P [Cmce, No. 64], neutral point defect v_P, calculated in a cell of 24 atoms / PBE+D3(BJ) / DOS near E_F (about ±0.4 eV): 0.155 states/eV per atom
B2 IrAl [Pm3̄m, No. 221], point defect Fe_Al, 1 in every 16 substituted / SCAN (remark: doubtful) / DOS near E_F (about ±0.4 eV): 0.224 states/eV per atom / electron spin polarization in an energy window around E_F: -20.78 %
delta-TiN, point defect C_N, 1 in every 16 substituted / GGA-PBE / DOS near E_F (about ±0.4 eV): 0.403 states/eV per atom
ordered Hf₁.₅Ti₀.₅CN [P4mm, No. 99], point defect S_N (next to 2 Hf and 4 Ti), 1 in every 8 substituted / AM05 / DOS near E_F (about ±0.4 eV): 0.212 states/eV per atom
CsCl-type TaW / rev-vdW-DF2 / DOS near E_F (about ±0.4 eV): 0.687 states/eV per atom / orientationally averaged unscreened plasma frequency: 8.133 eV / (ρλ)_avg over directions: 6.217 10⁻¹⁶ Ω m² / ΔE_mix vs. Im3̄m W and Im3̄m Ta: -100.1 meV atom⁻¹
WMoCuAl5 [P4/mmm], Sn substituting for Al (next to 8 Al and 4 W), 1 in 20 / GGA-PBE / DOS near E_F (about ±0.4 eV): 0.212 states/eV per atom
Pt₂Si [I4/mmm, No. 139], neutral point defect v_Pt, calculated in a cell of 24 atoms / GGA-PBEsol / DOS near E_F (about ±0.4 eV): 0.309 states/eV per atom
ordered Ge₀.₂₅Si₀.₇₅ [C2, No. 5], point defect Sb_Ge, with 25% antimony / GGA-PBE / DOS near E_F (about ±0.4 eV): 0.251 states/eV per atom
FePt2Ni [P4/mmm] / GGA-PBE / DOS near E_F (about ±0.4 eV): 0.927 states/eV per atom / electron spin polarization in an energy window around E_F: -48.13 % / maximum spin magnetic moment on a single atom: 3.178 μ_B
RuNiAl₂ [P4/mmm, No. 123], point defect Pd_Ru, with 25% palladium / GGA-PBEsol / DOS near E_F (about ±0.4 eV): 0.335 states/eV per atom
SnZnSeTe [R3m, No. 160], point defect In_Sn, 1 in every 7 substituted / GGA-PBE / DOS near E_F (about ±0.4 eV): 0.245 states/eV per atom
fluorite-type LaH₂ [Fm3̄m, No. 225], neutral point defect v_H, calculated in a cell of 48 atoms / GGA-PBEsol / DOS near E_F (about ±0.4 eV): 0.347 states/eV per atom
Ti₃WCN [Imm2, No. 44], neutral point defect Hᵢ, calculated in a cell of 30 atoms / BLYP / DOS near E_F (about ±0.4 eV): 0.552 states/eV per atom
BaSrSi12 [Amm2] / DFT-LDA / DOS near E_F (about ±0.4 eV): 0.286 states/eV per atom / mixing energy relative to SrSi₆ and BaSi₆ in the Cmcm structure: 0.860 meV atom⁻¹
Hf₃Ge₂ [P4/mbm, No. 127], point defect Zr_Hf (4-fold site), with 16.7% zirconium / MS2 / DOS near E_F (about ±0.4 eV): 0.638 states/eV per atom
KSnO₃ [P4mm, No. 99] / GGA-PBEsol (remark: doubtful) / DOS near E_F (about ±0.4 eV): 0.732 states/eV per atom
MoCoAl₂ [P4/mmm, No. 123], point defect Rh_Mo, 1 in every 8 substituted / GGA-PBE / DOS near E_F (about ±0.4 eV): 0.640 states/eV per atom / electron spin polarization in an energy window around E_F: 6.49 % / net spin magnetization integrated over the cell: 2.869 μ_B / maximum spin magnetic moment on a single atom: 0.471 μ_B
HfWCN [P3m1, No. 156], neutral point defect v_C, calculated in a cell of 36 atoms / RPBE / DOS near E_F (about ±0.4 eV): 0.393 states/eV per atom
IrPt₂PdSi₄ [Pm, No. 6], neutral point defect v_Pd, biaxially strained by +2% in the (001) plane (ordered-cell indices), supercell of 32 atoms / r2SCAN meta-GGA / DOS near E_F (about ±0.4 eV): 0.235 states/eV per atom
ordered InP₀.₇₅As₀.₂₅ [R3̄m, No. 166], neutral point defect Oᵢ, calculated in a cell of 32 atoms / GGA-PBEsol / DOS near E_F (about ±0.4 eV): 0.372 states/eV per atom
Co₃NiSi₈ [Cmmm, No. 65], neutral point defect v_Si (next to 3 Co and 1 Ni), calculated in a cell of 24 atoms / r2SCAN meta-GGA / DOS near E_F (about ±0.4 eV): 0.338 states/eV per atom
Re36SeN11 [R32] / BLYP / DOS near E_F (about ±0.4 eV): 0.436 states/eV per atom
Bi₂Se [P3̄m1, No. 164] / r2SCAN+D3(BJ)-ATM (remark: doubtful) / DOS near E_F (about ±0.4 eV): 0.421 states/eV per atom
monoclinic NaNiO₂, point defect N_O, with 5.56% nitrogen / RPBE / DOS near E_F (about ±0.4 eV): 0.286 states/eV per atom / electron spin polarization in an energy window around E_F: 76.98 % / net spin magnetization integrated over the cell: 7.936 μ_B / maximum spin magnetic moment on a single atom: 0.772 μ_B